Computed values

1. bismuth scandium sulfide BiSc8S4 (space group I4/m), (310) facet: r2SCAN+rVV10 (remark: perhaps lowered by a distortion) surface formation energy 1.11 J m⁻²
2. intermetallic Y3Ni2Ga9 (031) surface (space group Immm), NSP calculation: r2SCAN meta-GGA surface formation energy 1.23 J m⁻²
3. ordered Zr0.5Ti0.5Zn (100) surface (space group P4/mmm): r2SCAN meta-GGA surface formation energy 2.11 J m⁻²
4. LiZnAsO4 (301) surface (space group I-4): r2SCAN+rVV10 surface formation energy 0.80 J m⁻²
5. manganese vanadium oxide MnV2O5 (space group Cmcm), (023) facet: r2SCAN+U (remark: perhaps lowered by a distortion) surface formation energy 0.90 J m⁻²
6. intermetallic MnFe8 (102) surface (space group I4/mmm): r2SCAN meta-GGA surface formation energy 2.40 J m⁻²
7. barium copper arsenide BaCu4As2 (space group R-3m), (11-26) facet: r2SCAN meta-GGA surface formation energy 0.75 J m⁻²
8. indium vanadium oxide In3VO6 (space group R-3), (21-31) facet: r2SCAN meta-GGA (remark: may be polar) surface formation energy 1.20 J m⁻²
9. CdSnSbP (010) surface (space group Cc): r2SCAN+rVV10 surface formation energy 0.65 J m⁻²
10. iron nickel germanide Fe2Ni8Ge (space group C2/m), (31-1) facet: r2SCAN meta-GGA surface formation energy 2.23 J m⁻²
11. actinium scandium aluminum nitride AcSc11Al12N24 (space group Pm), (10-1) facet: r2SCAN meta-GGA surface formation energy 1.71 J m⁻²
12. intermetallic KPd3Hg2 (30-31) surface (space group P6/mmm): r2SCAN meta-GGA surface formation energy 0.82 J m⁻²